First-principles data

Within GGA-PBEsol, a (110) film of Cs2WCl6 (about 7 Å thick, with Br for the outermost Cl) is found to have an E$_{vac}$ − E$_F$ of 4.31 eV.
The (110) surface plane of thorium (Th) [#225] (slab thickness = 10.5 Å) was studied in r²SCAN, where its E$_{vac}$ − E$_F$ equals 2.99 eV. In experiments on Th (Fm-3m), the work function is 3.38 eV (thermionic emission).
Within GGA-PBE, the (001) surface plane of FeSi-type cobalt monogermanide (slab thickness = 13.9 Å) is found to have an E$_{vac}$ − E$_F$ of 4.51 eV.
A sheet of Fe2PCl [P4mm] (3 layers) was studied in rev-vdW-DF2 (remark: doubtful), where its E$_{vac}$ − E$_F$ equals 4.85 eV.
The (001) surface plane of NiPtV [#15] (slab thickness = 6.4 Å) was studied in AM05, where its E$_{vac}$ − E$_F$ equals 5.04 eV.
The (11-20) surface of WSiC2 [R3m] (7.8 Å film) was studied in r²SCAN, where its E$_{vac}$ − E$_F$ equals 4.63 eV.
Within GGA-PBEsol, a (100) film of NiCu (about 8 Å thick ({111} on the underlying cubic axes), with Fe for the outermost Cu) is found to have an E$_{vac}$ − E$_F$ of 5.12 eV.
Within GGA-PBEsol, a (100)-oriented surface of lithium aluminum tetrabromide [#65] (4.2 Å film) is found to have an E$_{vac}$ − E$_F$ of 5.96 eV.